First-principles data

crystal; system; method; remark; total cross section for ionization by electron impact at 70 eV [Å²]; total cross section for ionization by electron impact at 100 eV [Å²]; total cross section for ionization by electron impact at 200 eV [Å²]; total cross section for ionization by electron impact at 500 eV [Å²]; total cross section for ionization by electron impact at 1000 eV [Å²]
gaseous InCl2(OPh); name: dichloro(phenoxo)indium; binary-encounter-Bethe (BEB) theory on G0W0 levels//ωB97X-D3(BJ); not checked against measurements; 25.7; 25.1; 20.2; 12.0; 7.34